Crystal	Symmetry	Theory	Remark	Result
Mg3GaN3	P4/mmm	DFT (PBEsol)	-	C33 250.9 GPa; C44 34.11 GPa; VRH Poisson's ratio 0.291; polycrystalline longitudinal elastic wave velocity vl 6.825 km s⁻¹; speed of sound (shear waves, polycrystal) 3.702 km s⁻¹; Debye temperature ΘD from the average sound velocity 539.5 K
B6Ge	R-3m	hybrid DFT (HSE06)	-	C33 263.3 GPa; C44 56.49 GPa; VRH Poisson's ratio 0.259; polycrystalline longitudinal elastic wave velocity vl 9.331 km s⁻¹; speed of sound (shear waves, polycrystal) 5.321 km s⁻¹; Debye temperature ΘD from the average sound velocity 832.0 K
Pb4Zn2Se5Te	P-3m1	DFT (PBEsol)	-	C33 91.33 GPa; C44 32.50 GPa; VRH Poisson's ratio 0.331; polycrystalline longitudinal elastic wave velocity vl 3.315 km s⁻¹; speed of sound (shear waves, polycrystal) 1.667 km s⁻¹; Debye temperature ΘD from the average sound velocity 189.0 K
CdHfN2	I-42d	DFT (PBEsol)	-	C33 178.1 GPa; C44 56.88 GPa; VRH Poisson's ratio 0.366; polycrystalline longitudinal elastic wave velocity vl 4.710 km s⁻¹; speed of sound (shear waves, polycrystal) 2.167 km s⁻¹; Debye temperature ΘD from the average sound velocity 293.1 K
V2Rh3Ir3	P-6m2	DFT (PBEsol)	-	C33 627.6 GPa; C44 147.1 GPa; VRH Poisson's ratio 0.265; polycrystalline longitudinal elastic wave velocity vl 6.060 km s⁻¹; speed of sound (shear waves, polycrystal) 3.428 km s⁻¹; Debye temperature ΘD from the average sound velocity 477.6 K
Ti2RhCuAl2	P-6m2	DFT (PBEsol)	-	C33 197.6 GPa; C44 27.09 GPa; intraband plasma frequency ωp (isotropic average) 3.901 eV; unscreened plasma energy in the basal plane 2.672 eV; unscreened plasma frequency along c 5.601 eV; (ρλ)_avg over directions 10.76 10⁻¹⁶ Ω m²
PbGe7	I-42m	DFT (PBEsol)	-	C33 94.22 GPa; C44 46.45 GPa; VRH Poisson's ratio 0.238; polycrystalline longitudinal elastic wave velocity vl 4.253 km s⁻¹; speed of sound (shear waves, polycrystal) 2.494 km s⁻¹; Debye temperature ΘD from the average sound velocity 282.3 K
MgAs2	I4122	DFT (PBEsol)	-	C33 85.31 GPa; C44 22.47 GPa; VRH Poisson's ratio 0.324
TaGeSb	P4/nmm	DFT (PBEsol)	-	C33 291.3 GPa; C44 89.80 GPa; intraband plasma frequency ωp (isotropic average) 2.532 eV; unscreened plasma energy in the basal plane 2.655 eV; unscreened plasma frequency along c 2.266 eV; (ρλ)_avg over directions 31.69 10⁻¹⁶ Ω m²
LaFeGa5	P4/mmm	hybrid DFT (HSE06)	not the ground state; doubtful	C33 158.0 GPa; C44 58.50 GPa; VRH Poisson's ratio 0.230; polycrystalline longitudinal elastic wave velocity vl 4.848 km s⁻¹; speed of sound (shear waves, polycrystal) 2.871 km s⁻¹; Debye temperature ΘD from the average sound velocity 357.6 K
Ta2Ru3Al	P4/mmm	hybrid DFT (HSE06)	-	C33 417.4 GPa; C44 116.4 GPa; VRH Poisson's ratio 0.315; polycrystalline longitudinal elastic wave velocity vl 5.595 km s⁻¹; speed of sound (shear waves, polycrystal) 2.908 km s⁻¹; Debye temperature ΘD from the average sound velocity 394.8 K
Mg3AgCu2	P4/mmm	DFT (PBEsol)	-	C33 92.22 GPa; C44 65.83 GPa; intraband plasma frequency ωp (isotropic average) 8.150 eV; unscreened plasma energy in the basal plane 8.216 eV; unscreened plasma frequency along c 8.018 eV; (ρλ)_avg over directions 8.954 10⁻¹⁶ Ω m²
VZnSe2	P-4m2	rVV10	-	C33 28.10 GPa; C44 13.59 GPa; highest zone-center phonon frequency of the computed cell 235.1 cm^-1; maximum site-projected spin moment 2.402 μB; VRH Poisson's ratio 0.256
Cr3MnGa2	P4mm	HSE03	-	C33 296.6 GPa; C44 131.1 GPa; VRH Poisson's ratio 0.253; polycrystalline longitudinal elastic wave velocity vl 6.871 km s⁻¹; speed of sound (shear waves, polycrystal) 3.951 km s⁻¹; Debye temperature ΘD from the average sound velocity 571.0 K
LaHfSbO6	P312	DFT (PBEsol)	-	C33 148.8 GPa; C44 57.08 GPa; VRH Poisson's ratio 0.323; polycrystalline longitudinal elastic wave velocity vl 5.498 km s⁻¹; speed of sound (shear waves, polycrystal) 2.814 km s⁻¹; Debye temperature ΘD from the average sound velocity 386.8 K
InPt2Te3	P-3m1	DFT (PBEsol)	-	C33 82.22 GPa; C44 46.65 GPa; intraband plasma frequency ωp (isotropic average) 5.945 eV; unscreened plasma energy in the basal plane 6.155 eV; unscreened plasma frequency along c 5.502 eV; (ρλ)_avg over directions 12.73 10⁻¹⁶ Ω m²
V5Co	P4/mmm	DFT (PBEsol)	-	C33 340.2 GPa; C44 45.04 GPa; VRH Poisson's ratio 0.383; polycrystalline longitudinal elastic wave velocity vl 6.394 km s⁻¹; speed of sound (shear waves, polycrystal) 2.783 km s⁻¹; Debye temperature ΘD from the average sound velocity 404.5 K
MoCo4Rh2Ga	P4/mmm	DFT (PBEsol)	-	C33 388.8 GPa; C44 187.3 GPa; highest zone-center phonon frequency of the computed cell 259.7 cm^-1; ΔH_mix relative to MoRh6Ga (P4/mmm) and MoCo6Ga (P4/mmm) 29.30 meV/atom; VRH Poisson's ratio 0.282; polycrystalline longitudinal elastic wave velocity vl 6.418 km s⁻¹
Na2CuSbS4	I-42m	DFT (PBEsol)	-	C33 67.34 GPa; C44 0.31 GPa; VRH Poisson's ratio 0.432
NbIr3	R-3m	DFT (r2SCAN)	-	C33 695.1 GPa; C44 204.3 GPa; highest zone-center phonon frequency of the computed cell 218.6 cm^-1; VRH Poisson's ratio 0.230; polycrystalline longitudinal elastic wave velocity vl 5.855 km s⁻¹; speed of sound (shear waves, polycrystal) 3.466 km s⁻¹
Ti2CrN	R-3m	DFT (PBEsol)	-	C33 302.1 GPa; C44 19.76 GPa; maximum site-projected spin moment 1.000 μB
Ca2AuAl7	P4mm	DFT (PBEsol)	-	C33 154.0 GPa; C44 47.93 GPa; VRH Poisson's ratio 0.249; polycrystalline longitudinal elastic wave velocity vl 5.739 km s⁻¹; speed of sound (shear waves, polycrystal) 3.318 km s⁻¹; Debye temperature ΘD from the average sound velocity 402.8 K
K2AgOBr	P4/mmm	DFT (r2SCAN)	-	C33 135.4 GPa; C44 13.46 GPa; VRH Poisson's ratio 0.265; polycrystalline longitudinal elastic wave velocity vl 3.898 km s⁻¹; speed of sound (shear waves, polycrystal) 2.205 km s⁻¹; Debye temperature ΘD from the average sound velocity 251.1 K
silver tetrathioarsenate	I-42m	DFT (PBEsol)	-	C33 76.12 GPa; C44 18.23 GPa; VRH Poisson's ratio 0.397; polycrystalline longitudinal elastic wave velocity vl 4.098 km s⁻¹; speed of sound (shear waves, polycrystal) 1.692 km s⁻¹; Debye temperature ΘD from the average sound velocity 203.9 K
HfZrN2O	I4mm	DFT (PBEsol)	-	C33 276.9 GPa; C44 18.73 GPa; VRH Poisson's ratio 0.383; polycrystalline longitudinal elastic wave velocity vl 5.990 km s⁻¹; speed of sound (shear waves, polycrystal) 2.608 km s⁻¹; Debye temperature ΘD from the average sound velocity 338.6 K
Cd2MgS2Te	I-4m2	DFT (PBEsol)	-	C33 55.15 GPa; C44 22.09 GPa; VRH Poisson's ratio 0.362; polycrystalline longitudinal elastic wave velocity vl 3.997 km s⁻¹; speed of sound (shear waves, polycrystal) 1.858 km s⁻¹; Debye temperature ΘD from the average sound velocity 208.3 K
Sr3Si5	P-62m	DFT (PBEsol)	-	C33 84.93 GPa; C44 37.18 GPa; VRH Poisson's ratio 0.201; polycrystalline longitudinal elastic wave velocity vl 5.364 km s⁻¹; speed of sound (shear waves, polycrystal) 3.281 km s⁻¹; Debye temperature ΘD from the average sound velocity 371.2 K
TiRhGe	P6_3/mmc	DFT (PBEsol)	-	C33 276.4 GPa; C44 37.89 GPa; intraband plasma frequency ωp (isotropic average) 5.718 eV; unscreened plasma energy in the basal plane 4.035 eV; unscreened plasma frequency along c 8.095 eV; (ρλ)_avg over directions 8.404 10⁻¹⁶ Ω m²
LaRu2Si2B	P4/mmm	DFT (PBEsol)	-	C33 317.7 GPa; C44 85.39 GPa; intraband plasma frequency ωp (isotropic average) 3.945 eV; unscreened plasma energy in the basal plane 3.376 eV; unscreened plasma frequency along c 4.889 eV; (ρλ)_avg over directions 16.46 10⁻¹⁶ Ω m²
Mn2P	I4/mcm	DFT (PBEsol)	-	C33 301.9 GPa; C44 102.9 GPa; VRH Poisson's ratio 0.330; polycrystalline longitudinal elastic wave velocity vl 7.371 km s⁻¹; speed of sound (shear waves, polycrystal) 3.710 km s⁻¹; Debye temperature ΘD from the average sound velocity 565.3 K
NaICl6	R-3	vdW-DF-C09	-	C33 38.72 GPa; C44 11.67 GPa; VRH Poisson's ratio 0.312; polycrystalline longitudinal elastic wave velocity vl 3.726 km s⁻¹; speed of sound (shear waves, polycrystal) 1.949 km s⁻¹; Debye temperature ΘD from the average sound velocity 221.4 K
TiNb2MoN4	P3m1	DFT (r2SCAN)	-	C33 769.3 GPa; C44 218.1 GPa; VRH Poisson's ratio 0.232; polycrystalline longitudinal elastic wave velocity vl 8.821 km s⁻¹; speed of sound (shear waves, polycrystal) 5.208 km s⁻¹; Debye temperature ΘD from the average sound velocity 788.2 K